Calculated properties

amorphous SiO2 surface with 4.1 fluorine atoms per square nanometer, etch step (*O)SiF3 + CHF3(g) → *OCHF2 + SiF4(g) (CHF3 breaking the last Si-O back bond; once the site has reacted with 2 HF), Si site with initial Si-F bond lengths of 1.56, 1.57 and 1.57 Å and Si-O of 1.60 Å, cleavage of the 1.60 Å bond, 1.45 nm² surface cell / HSE06-D3(BJ)//r2SCAN+rVV10 with a ωB97M-V cluster correction (remark: not checked against measurements; one patch of a glass that a learned potential made; one site of one small amorphous model; the surface is metastable, as it has a lower form) / adsorption energy before reaction (negative if bound): -0.25 eV / reaction energy (from the separated reactants to the separated products): 0.12 eV / reaction energy (from the separated reactants to the adsorbed products, before desorption): -0.15 eV